Compound	Space group	System	Functional	Remark	Result
ZrHfO$_{4}$	Pc, #7	C–La complex (CO–LaZr), orthorhombic (polar), (001) planes occupied alternately by Hf and Zr, defect charge 0, O site with CN = 3, C1 local symmetry	PBEsol at r2SCAN's lattice	-	length of the defect's C-O bond 1.427 Å
uncovered (111) face of iridium	-	C atom (in C5H7CuO2; bonded to O and 2 C; one of 2 alike) of the adsorbed product of the step Cu(acac)2 → Cu(acac)* + acac*, surface coverage 0.98 nm⁻²	r2SCAN+rVV10	the product may have lower forms	bonded C–O distance 1.27 Å; smallest bonded C–C distance 1.40 Å; maximum C–C bond length 1.50 Å; Δz above the uppermost heavy atom of the adsorbate-free surface 4.4 Å
uncovered (0001) face of titanium	-	C atom (in C4MoO4; bonded to O and Mo) of reacted Mo(CO)6 (split into C4MoO4 (on Ti), C (on Ti), O (on Ti) and CO (on Ti)), surface coverage 0.84 nm⁻²	r2SCAN+rVV10	other products may be lower	bonded C–O distance 1.15 Å; bonded C–Mo distance 1.98 Å; Δz above the uppermost heavy atom of the adsorbate-free surface 3.5 Å
GaN(10-10), with one NH2 on each top Ga and one H on each top N	-	C atom (in CO; bonded to O, and to N and Ga of the surface) of reacted CO (turned into CH2NO (with NH2 from the slab, on Ga)), coverage 1.01 per nm²	r2SCAN+rVV10	other products may be lower	bonded C–O distance 1.23 Å; C–N bond length to the surface 1.37 Å; C–Ga bond length to the surface 2.03 Å; Δz above the uppermost heavy atom of the adsorbate-free surface 0.3 Å
La$_{2}$O$_{3}$(0001) (hexagonal phase, clean surface)	-	C atom (bonded to O and 2 C, and to O of the surface) of intact adsorbed acetylacetone (enol), surface coverage 0.83 nm⁻²	r2SCAN+rVV10	at best metastable, as a reacted form is lower	bonded C–O distance 1.43 Å; smallest bonded C–C distance 1.51 Å; maximum C–C bond length 1.52 Å; C–O bond length to the surface 1.43 Å; Δz above the uppermost heavy atom of the adsorbate-free surface 1.7 Å
HfO2	Pca21	C on O's site next to Y on Hf's site, charge -1, at a 4-fold site of O, C1 symmetry	HSE06 at r2SCAN's lattice	-	length of the defect's C-O bond 1.581 Å
0.5 ML O(3-fold hollow)/W(110)-(2×1)	-	C atom (in C5MoO5; bonded to O and Mo; one of 5 alike) of reacted Mo(CO)6 (split into C5MoO5 (on O) and CO (on W)), surface coverage 0.88 nm⁻²	r2SCAN+rVV10	other products may be lower	bonded C–O distance 1.14 Å; bonded C–Mo distance 2.08 Å; Δz above the uppermost heavy atom of the adsorbate-free surface 2.6 Å
baddeleyite (ZrO$_{2}$)	-	C–Mg complex (CO–MgZr), net charge 0, oxygen site of coordination number 3, defect symmetry C1	PBEsol at r2SCAN's lattice	-	length of the defect's C-O bond 1.311 Å